Computed values

NaInCl$_{4}$ (C2/m, monoclinic), gap: G0W0 | the Bethe-Salpeter equation (on r²SCAN's bands, from G0W0's gap) | theoretical energy of the lowest optically active exciton (with E$_{g}$ from G0W0): 4.96 eV
cubic pyrochlore Sc$_{2}$Ge$_{2}$O$_{7}$ | the Bethe-Salpeter equation (on r²SCAN's bands, from G0W0's gap) | theoretical energy of the lowest optically active exciton (with E$_{g}$ from G0W0): 5.83 eV
pseudowollastonite-type SrGeO$_{3}$, gap: G0W0 | the Bethe-Salpeter equation (on r²SCAN's bands, from G0W0's gap) | theoretical energy of the lowest optically active exciton (with E$_{g}$ from G0W0): 5.86 eV